compound  symmetry  case  functional  ionisation energy [eV]
LuH2O2Cl  P21/m  (010) surface, 3.5 Å film  GGA-PBEsol  6.67
ordered Hg$_{0.75}$Zn$_{0.25}$Te  R3m, no. 160  (11$\bar{2}$0) surface, 4.5 Å slab  HISS  5.78